{"compound": "HgMg2SSe2", "space_group": "P3m1", "method": "r2SCAN", "remark": "without LO-TO splitting", "highest optical phonon frequency at Γ [cm⁻¹]": 341}